DFT results

short-circuited capacitor of (001)-oriented monoclinic HfO2 (space group P21/c) with (110)-oriented platinum electrodes, 8 cation planes thick, clamped to the polar phase's lattice, twofold axis a along the polar phase's long axis, fcc Pt strained to fit the film, abrupt single-domain model by HSE06 band edges on the r2SCAN+rVV10 line-up (remark: this method missed its lab check; the electrode is strained by up to 6.2%; an electrode reconstructed) => electron injection barrier (average of top and bottom contacts) 2.64 eV, hole injection barrier averaged over the top and bottom electrodes 3.10 eV
reaction Ti(C6H6)2* → Ti(cyclo[CCHCHCHCHCH])(C6H6)* + H* on Si-terminated C54-TiSi2(111) precovered with 8.8 Si per nm², 1.82 nm² cell by rev-vdW-DF2 (remark: the search may have missed a lower arrangement of the layer) => d(C–H) at the transition state for the bond being cleaved 1.53 angstrom, abs(ν_imag) at the TS, rigid slab 952 1/cm, net Bader charge on the adsorbate in the activated complex -0.17 e, ΔE_ZPE‡ for the forward reaction -0.20 eV
HfO4Si (I41/amd), F_{O}–F_{O}, charge +1, spin 1/2, about C2 symmetry, nucleus: Hf with 8 O at 2.11 to 2.27 Å, 3.66 Å from the atom with the most spin, mean of 2 alike by HSE06 (remark: this charge is never the stable one; the isotropic part lacks core polarization) => smallest-magnitude principal value of the ¹⁷⁷Hf hyperfine tensor 6.72 MHz, hafnium-177 hyperfine interaction tensor eigenvalue with the middle absolute value 6.75 MHz, ¹⁷⁷Hf HFC principal value Aii (greatest in magnitude) 8.29 MHz
TMS-silylated amorphous SiO2 with 2.1 O-SiMe3 and 2.1 OH per nm², O atom (in O3; bonded to O, and to Si of the surface) of reacted O3 (turned into CH3O3 (with CH3 from the slab, on Si)), coverage 0.69 per nm² by HSE06 ΔSCF on r2SCAN+rVV10 geometries (remark: its lab check passed, but had no case like this; one small patch, and a learned potential made the glass; the surface is metastable, as it has a lower form; other products may be lower) => O 1s BE (vs. E_vac of the adsorbate-free surface, one-point calibration to experiment) 537.63 eV, O 1s core-level shift with respect to the substrate line 0.09 eV